formula  space group  method  VB spin splitting [meV]  conduction band spin-splitting energy [meV]
Cl<sub>5</sub>Rb<sub>2</sub>STa  I4mm, no. 107  r2SCAN + spin-orbit coupling  0.00  0.00